Computed values

r²SCAN+rVV10 run on titanium cluster (n = 4) on a bare TaC(100) substrate, lowest flat-lying form (remark: its magnetic state differs between methods) finished: shortest Ti-Ti distance in the cluster = 2.82 angstrom, shortest bond length to surface C = 2.01 angstrom, Bader charge transfer from the cluster to the support (positive when the cluster loses electrons) = 2.50 e, Hirshfeld-partitioned net spin moment on the supported cluster = 5.2 μB, E_adh, frozen free-cluster reference (positive = bound) = 12.96 eV
r²SCAN+rVV10 run on a 2-atom Ti cluster on Ru(0001), with a quarter layer of O in hcp hollows (2×2), lowest form found, including any reaction with the surface (remark: it reacts with the surface, and a lower structure may well be missing; the slab's magnetism may be an artefact) finished: shortest Ti-Ti distance in the cluster = 2.97 angstrom, shortest bond length to surface O = 1.75 angstrom, Bader charge transfer from the cluster to the support (positive when the cluster loses electrons) = 3.69 e, Hirshfeld-partitioned net spin moment on the supported cluster = 0.0 μB, E_adh, frozen free-cluster reference (positive = bound) = 13.49 eV
r²SCAN+rVV10 run on a 5-atom Ti cluster on bare GaN(10-10), lowest flat-lying form (remark: the flat form isn't level) finished: shortest Ti-Ti distance in the cluster = 2.62 angstrom, shortest bond length to surface N = 1.83 angstrom, Bader charge transfer from the cluster to the support (positive when the cluster loses electrons) = 3.61 e, Hirshfeld-partitioned net spin moment on the supported cluster = 1.8 μB, E_adh, frozen free-cluster reference (positive = bound) = 15.31 eV
r²SCAN+rVV10 run on Ti 6-mer on monolayer hexagonal BN, lowest flat-lying form finished: shortest Ti-Ti distance in the cluster = 2.31 angstrom, shortest bond length to surface N = 2.15 angstrom, Bader charge transfer from the cluster to the support (positive when the cluster loses electrons) = 2.48 e, Hirshfeld-partitioned net spin moment on the supported cluster = 2.0 μB, E_adh, frozen free-cluster reference (positive = bound) = 5.27 eV
r²SCAN+rVV10 run on 3-atom Ti cluster on a free-standing MoS2 monolayer with 1/16 of the top-layer S atoms removed, lowest heaped or upright form (remark: the heaped form may be barely stable, or a saddle) finished: shortest Ti-Ti distance in the cluster = 2.56 angstrom, shortest bond length to surface S = 2.22 angstrom, Bader charge transfer from the cluster to the support (positive when the cluster loses electrons) = 2.08 e, Hirshfeld-partitioned net spin moment on the supported cluster = 3.3 μB, E_adh, frozen free-cluster reference (positive = bound) = 5.28 eV
r²SCAN+rVV10 run on titanium cluster (n = 5) on a bare ZrN(100) substrate, lowest flat-lying form finished: shortest Ti-Ti distance in the cluster = 2.79 angstrom, shortest bond length to surface N = 1.96 angstrom, Bader charge transfer from the cluster to the support (positive when the cluster loses electrons) = 1.53 e, Hirshfeld-partitioned net spin moment on the supported cluster = 6.1 μB, E_adh, frozen free-cluster reference (positive = bound) = 14.29 eV
r²SCAN+rVV10 run on a 5-atom Ti cluster on TiN(111), with a full layer of O in the places of the next N, lowest flat-lying form (remark: its magnetic state differs between methods; an idealized termination) finished: shortest Ti-Ti distance in the cluster = 2.75 angstrom, shortest bond length to surface O = 1.89 angstrom, Hirshfeld-partitioned net spin moment on the supported cluster = 7.8 μB, E_adh, frozen free-cluster reference (positive = bound) = 17.07 eV
r²SCAN+rVV10 run on titanium cluster (n = 4) on a monolayer WSe2 support, lowest heaped or upright form finished: shortest Ti-Ti distance in the cluster = 2.57 angstrom, shortest bond length to surface Se = 2.41 angstrom, Bader charge transfer from the cluster to the support (positive when the cluster loses electrons) = 2.21 e, Hirshfeld-partitioned net spin moment on the supported cluster = 2.2 μB, E_adh, frozen free-cluster reference (positive = bound) = 4.45 eV